Computed values

cubic MgZn3Se4 (P-43m, cubic) | DFT-r2SCAN | volume: 24 Å³/atom
Cu2CoTeO6 (I212121) | DFT-HSE06 | volume: 11 Å³/atom